Computed values

According to r2SCAN meta-GGA, a Zn atom (bonded to 4 O; 3.73 Å from the defect) at interstitial H (charge +1; as a hydroxyl; nearest metals Ga at 2.4 Å, Zn at 2.6 Å, In at 2.7 Å, Ga at 3.2 Å and Zn at 3.3 Å) in low-density amorphous InGaZnO₄ (4.75 g/cm³) (remark: such values missed their lab check; a learned potential made the glass; includes a lasting rearrangement of the glass) has a quadrupole coupling C_Q of ⁶⁷Zn of -13.8 MHz and a field-gradient asymmetry η of 0.41.
According to PBE0-D3(BJ) on r2SCAN+rVV10 geometries, one H2O molecule in GeSe (amorphous) (at one cell's bottleneck, centred 1.66 Å from the nearest atom of the undisturbed glass, closest contact H to Se 2.19 Å) (remark: not checked against measurements; a learned potential made the glass; a lower path may be missing) has a barrier to permeation (highest point of the easiest path through the glass, relative to the free gas) of 0.84 eV and a barrier to diffusion (highest point of the easiest path through the glass, relative to the lowest site) of 1.33 eV.